First-principles data

Calculations on C substituting for Si at the coincidence interface of B20 CoSi(001) with N-terminated TiN(111) (1.15 nm² of interface per solute atom, surface cell ratio 6:15, relative rotation 0°, residual TiN strain 1.5% / -2.4%) with r²SCAN (remark: not checked against measurements; an idealized interface, with no sites tried inside the TiN; may not be fully relaxed; the host has moments that may be an artifact; the interface was relaxed in a higher electronic state) yield an EFS^seg, bulk CoSi substitutional site to CoSi fracture surface (negative if bound) of -1.44 eV.

With r²SCAN, we obtain for Sb substituting for Si at the coincidence interface of B20 CoSi(001) with Ta-terminated WC-type TaN(0001) (one solute atom per 1.54 nm², matched at 8:21 surface cells, rotated by 0°, TaN strained by -0.5% and -1.5%) (remark: not checked against measurements; an idealized interface, with no sites tried inside the TaN; the host has moments that may be an artifact; the interface was relaxed in a higher electronic state; the conductor would break within itself first) a surface segregation energy from a substitutional site in bulk CoSi to the TaN fracture surface (negative if favorable) of -3.06 eV.